Computed values

FeO₈Tc₂Tl (space group P1̄); r²SCAN+U; site moments (Fe): 3.45 μB; site moments (Tc): -0.20 μB
Co₃Hf₂Zr (space group Cmmm); r²SCAN; interband ε2 (0.5 eV): 22; interband ε2 (0.75 eV): 22; interband ε2 (1 eV): 19; interband ε2 (1.25 eV): 14; interband ε2 (1.5 eV): 11; interband ε2 (2 eV): 15